Calculated properties

At the r²SCAN level, monoclinic Mo3BaO10 (P2_1/c) shows a formation energy of -2.4 eV per atom. According to r2SCAN+rVV10, orthorhombic Sc3Gd2Rb5O10 (Cmcm) has a formation energy of -3.0 eV per atom.